DFT results

Pt3TeSe5 (space group #146), two-dimensional structure, layer count 1; r²SCAN+D3(BJ); cleavage energy 0.4 J/m2
HfSn2S3Se3 (space group #146), two-dimensional structure, layer count 2; r²SCAN+D3(BJ); cleavage energy 0.3 J/m2